Computed values

bare β-Si3N4(0001), C atom (bonded to O and Mo; C-O 1.15 Å, C-Mo 1.98 Å; one of 3 alike) of intact adsorbed Mo(CO)6, coverage 0.67 per nm² by r2SCAN ΔSCF on r2SCAN+rVV10 geometries (remark: its lab check passed, but had no case like this; the surface is metastable, as it has a lower form; at best metastable, as a reacted form is lower) -> binding energy Eb of the carbon 1s level with respect to the vacuum level of the surface without adsorbates (calibrated to one measured line) 292.42 eV
amorphous SiO2 with 4.1 F atoms/nm², C atom (bonded to 2 H, N and C) of intact adsorbed (3-aminopropyl)triethoxysilane, areal coverage of 0.69 per square nanometer by PBEsol ΔSCF on r2SCAN+rVV10 geometries (remark: its lab check passed, but had no case like this; one small patch, and a learned potential made the glass; the surface is metastable, as it has a lower form) -> binding energy Eb of the carbon 1s level with respect to the vacuum level of the surface without adsorbates (calibrated to one measured line) 291.83 eV
bare W(110), C atom (bonded to H, 2 C and Ru; one of 2 alike) of intact adsorbed tricarbonyl(1,3-cyclohexadiene)ruthenium, coverage 0.88 per nm² by RPBE ΔSCF on r2SCAN+rVV10 geometries (remark: its lab check passed, but had no case like this; partly dissociated, with a bond stretched by over 18%) -> C 1s core-level binding energy (CLBE, Fermi-level reference, aligned to one measured peak) 284.18 eV
clean Si0.5Ge0.5(100)-p(2×2) with buckled dimers, C atom (bonded to 3 H and N; one of 2 alike) of intact adsorbed HNMe2, areal coverage of 0.82 per square nanometer by r2SCAN ΔSCF on r2SCAN+rVV10 geometries (remark: one random arrangement of the alloy) -> binding energy Eb of the carbon 1s level with respect to the vacuum level of the surface without adsorbates (calibrated to one measured line) 291.36 eV
Ge(100)-(2×1), with one H on each dimer atom, C atom (in C4H10AlO; bonded to 3 H and C; one of 2 alike) of the adsorbed product of the step Ge-H* + AlMe2(OiPr) → Ge-AlMe(OiPr)* + CH4, coverage 0.78 per nm² by PBEsol ΔSCF on r2SCAN+rVV10 geometries (remark: its lab check passed, but had no case like this; the product may have lower forms) -> binding energy Eb of the carbon 1s level with respect to the vacuum level of the surface without adsorbates (calibrated to one measured line) 289.31 eV
bare Mo(110), C atom (bonded to 2 H, O and C; one of 3 alike) of intact adsorbed (3-aminopropyl)triethoxysilane, coverage 0.65 per nm² by PBEsol ΔSCF on r2SCAN+rVV10 geometries (remark: its lab check passed, but had no case like this) -> C 1s core-level binding energy (CLBE, Fermi-level reference, aligned to one measured peak) 286.52 eV
clean Cu(111) surface, C atom (bonded to H and 2 C, and to Cu of the surface; one of 3 alike) of intact adsorbed (1,3-cyclohexadiene)(methylcyclopentadienyl)iridium, areal coverage of 0.67 per square nanometer by RPBE ΔSCF on r2SCAN+rVV10 geometries (remark: its lab check passed, but had no case like this; partly dissociated, with a bond stretched by over 18%) -> C 1s core-level binding energy (CLBE, Fermi-level reference, aligned to one measured peak) 283.92 eV
clean MgO(100) surface, C atom (in C5HF6O2; bonded to O and 2 C; one of 2 alike) of reacted hexafluoroacetylacetone (enol) (split into C5HF6O2 (on Mg) and H (on O)), areal coverage of 0.71 per square nanometer by PBEsol ΔSCF on r2SCAN+rVV10 geometries (remark: its lab check passed, but had no case like this; other products may be lower; less sure, as electrons probably drifted into a level that the hole pulls down) -> binding energy Eb of the carbon 1s level with respect to the vacuum level of the surface without adsorbates (calibrated to one measured line) 292.07 eV
hydroxylated hexagonal La2O3(0001), with 10.0 OH per nm², C atom (bonded to 3 H and O) of intact adsorbed MeOH, coverage 0.83 per nm² by PBEsol ΔSCF on r2SCAN+rVV10 geometries (remark: its lab check passed, but had no case like this; one of several forms of this termination; the surface is metastable, as it has a lower form; a bond of the surface opens; a little less sure, as it converged slowly) -> binding energy Eb of the carbon 1s level with respect to the vacuum level of the surface without adsorbates (calibrated to one measured line) 290.36 eV
clean TiN(100) surface, C atom (in C4H10N; bonded to 3 H and C; one of 3 alike) of the adsorbed product of the step SiH2(NHtBu)2 → SiH2(NHtBu)* + NHtBu*, areal coverage of 0.86 per square nanometer by PBEsol ΔSCF on r2SCAN+rVV10 geometries (remark: its lab check passed, but had no case like this; the program warned about the relaxation's electronic state; the product may have lower forms; the hole is probably overscreened in this small cell) -> C 1s core-level binding energy (CLBE, Fermi-level reference, aligned to one measured peak) 285.80 eV
clean diamond(100)-(2×1) surface with symmetric dimers, surface C atom (bonded to 3 C, and to Si of the adsorbate; 0.2 Å above the adsorbate-free surface's top heavy atom) beside reacted SiMe3(NMe2) (split into C4H12NSi (on C) and CH3 (on C)), areal coverage of 0.99 per square nanometer by r2SCAN ΔSCF on r2SCAN+rVV10 geometries (remark: its lab check passed, but had no case like this; other products may be lower) -> binding energy Eb of the carbon 1s level with respect to the vacuum level of the surface without adsorbates (calibrated to one measured line) 290.17 eV, C 1s BE shift from the substrate signal -0.79 eV, C 1s initial-state shift vs. the substrate line -0.52 eV, screening component of the substrate-referenced carbon 1s binding-energy shift -0.27 eV
bare InAs(110), C atom (in C6H18HfN3; bonded to 3 H and N; one of 6 alike) of the adsorbed product of the step Hf(NMe2)4 → Hf(NMe2)3* + NMe2*, coverage 0.64 per nm² by HSE06 ΔSCF on r2SCAN+rVV10 geometries (remark: its lab check passed, but had no case like this; the product may have lower forms) -> binding energy Eb of the carbon 1s level with respect to the vacuum level of the surface without adsorbates (calibrated to one measured line) 290.34 eV